DFT results

compound & system & theory & remark & change in the ferromagnetic slab's spin moment on coating [μB per molecule] \\
\hline
(0001) face of bare cobalt & ordered monolayer of the phosphonic acid C11H25O4P (R-PO(OH)2 → RPO3H* + ½ H2, R = 11-hydroxyundecyl), 3.81 molecules/nm², 1 per cell & rev-vdW-DF2 & not checked against measurements; uncertain by about 0.2 μB & 0.1 \\